LaCd2 in P6/mmm by HISS -> volume 27.5 Å³ per atom
BSi2Bi in I-42d by optB86b-vdW (remark: doubtful: it includes the strain energy of another functional's geometry) -> formation energy 0.30 eV per atom
Fe1 In1 Ir1 Zr1 in F-43m, on the lattice of TiFeIrIn by PET-OMat-S (machine-learned potential) -> lowest optical phonon at the zone centre (negative if imaginary) 192.1 cm⁻¹
Mg3 Pd4 Zr1 in P4/mmm by DFT (r2SCAN) -> density 7.446 g/cm³, mean distance to the nearest neighbour 2.760 Å, lattice constant a 3.143 Å, lattice constant c 13.31 Å, mean distance from the Zr site to its 14 nearest neighbours 3.035 Å
Pb1 Sn2 Ta9 in C2/m, -3.6% biaxial strain in the (100) plane, other dimensions held by HSE03+SOC -> density of states within about 0.4 eV of the Fermi level 0.592 states/eV per atom, energy relative to the unstrained cell 72.77 meV/atom, mean in-plane stress, positive in tension -18.93 GPa
As1 B4 N2 P1 in R3m, -1% uniaxial strain along [0001] by DFT (PBEsol) -> density of states within about 0.2 eV of the Fermi level 0.037 states/eV per atom, energy relative to the unstrained cell 1.481 meV/atom, uniaxial stress, positive in tension -5.398 GPa
O2 Sc2 Sn1 in I4/mmm by DFT (PBEsol) -> volume 16.6 Å³ per atom
HfAlSi in P3212 by HISS -> theoretical band gap 0.00 eV
CdMn2TiO6 in R3, on the lattice of CdMn2SnO6 by DFT (LDA) -> magnetic moment 0.80 μB per atom
AgRb2VO4 in I-42m, at 2.5 GPa by DFT (r2SCAN) (remark: without LO-TO splitting) -> highest zone-center phonon 824 cm⁻¹
Nb3 Ta2 Ti1 in P4/mmm, on the lattice of TiTa2Mo3 by DFT (r2SCAN) -> lowest optical phonon at the zone centre (negative if imaginary) 54.67 cm⁻¹
Cs2 Pb2 S2 Se2 Sr1 in C2/m by DFT (r2SCAN) -> static dielectric constant 10.9
manganese aluminum germanide (MnAlGe) in I4mm, on the lattice of MnAlSi by BEEF-vdW -> theoretical smallest direct gap 0.696 eV
In6P5Sb in P3m1 by DFT (PBEsol) (remark: without LO-TO splitting) -> highest zone-center phonon 323 cm⁻¹
Al1 Au1 Cs1 F6 in C2 by DFT (r2SCAN) (remark: without LO-TO splitting) -> highest zone-center phonon 645 cm⁻¹
rutile vanadium dioxide in P4<sub>2</sub>/mnm by DFT (PBEsol) -> density 4.768 g/cm³, mean distance to the nearest neighbour 1.905 Å, lattice constant a 4.538 Å, lattice constant c 2.805 Å, mean distance from the V site to its 6 nearest neighbours 1.910 Å; vs experiment: density = 4.65 g/cm³ (C4 (rutile type)), a = 4.53, c = 2.869 Å (rutile, high-temperature tetragonal phase)
Ga2 N1 P1 in P4/mmm by optB88-vdW -> volume 13.9 Å³ per atom
K2NaLiCu4Se4 in C2/m by hybrid DFT (HSE06) -> mean distance from Na to its 12 nearest neighbours 3.025 Å, mean distance from Li to its 12 nearest neighbours 3.004 Å
ordered Ca<sub>2</sub>Si<sub>0.5</sub>Ge<sub>0.5</sub> in R-3m by HLE17 -> theoretical band gap 0.97 eV
Hg1 P2 Rb4 in R-3m by DFT (r2SCAN) -> lowest optical phonon at the zone centre (negative if imaginary) 38.98 cm⁻¹, mean lattice thermal conductivity at 300 K 0.915 W/(m K), lattice thermal conductivity across the c axis at 300 K 0.933 W/(m K), lattice thermal conductivity along the c axis at 300 K 0.879 W/(m K), mean lattice thermal conductivity at 300 K with a single isotope of each element 0.917 W/(m K)
Sc2S3 in P-3m1 by DFT (LDA) -> volume 20.0 Å³ per atom
Cu4 Ir1 Ta1 in F-43m by hybrid DFT (HSE06) -> volume 12.7 Å³ per atom
Cu1 Ir2 Zn1 in P4mm, +1.5% uniaxial strain along [100] by DFT (PBEsol) -> density of states within about 0.2 eV of the Fermi level 0.772 states/eV per atom, mean Fermi velocity 3.483 10⁵ m/s, energy relative to the unstrained cell 2.488 meV/atom, uniaxial stress, positive in tension 3.676 GPa
Li2TlAsSe4 in I-42m by LC-ωPBE -> theoretical band gap 6.08 eV
diamond (carbon), +2.25% shear strain between [001] and [110] by HISS -> theoretical smallest direct gap 7.471 eV, energy relative to the unstrained cell 5.597 meV/atom, shear stress 14.52 GPa; vs experiment: unstrained C (diamond, Fd-3m): smallest direct gap = 7.4 eV (single crystal, 300 K, type IIa, optical)
Cd3Zn3SeTe5 in P3m1, +3% uniaxial strain along [0001], other dimensions held by DFT (PBEsol) (remark: without LO-TO splitting) -> highest zone-center phonon 204 cm⁻¹
galena (lead(II) sulfide) in Fm-3m, +1.5% uniaxial strain along [110] by DFT (LDA) -> lowest optical phonon at the zone centre (negative if imaginary) 82.92 cm⁻¹
ordered In<sub>0.2</sub>Al<sub>0.8</sub>P in R3m by DFT (PBEsol) -> formation energy -0.48 eV per atom
AgCu2Br4 in I-4 by hybrid DFT (HSE06) -> lowest optical phonon at the zone centre (negative if imaginary) 37.66 cm⁻¹
ordered Sn<sub>0.25</sub>Si<sub>0.75</sub> in Cmcm, -3% biaxial strain in the (001) plane, other dimensions held by hybrid DFT (HSE06) -> density of states within about 0.2 eV of the Fermi level 0.058 states/eV per atom
MgInAlO4 in R3m, +2% uniaxial strain along [0001] by DFT (r2SCAN) -> mean transverse strain -0.569 %
Al5 In1 N4 P2 in P3m1 by DFT (PBEsol) -> density of states within about 0.4 eV of the Fermi level 0.122 states/eV per atom